Computed values

## WMoTe3S in P3m1
optB88-vdW results
alloy formation enthalpy from the P-6m2 parent compounds WMoTe4 and WMoS4: 51.14 meV/atom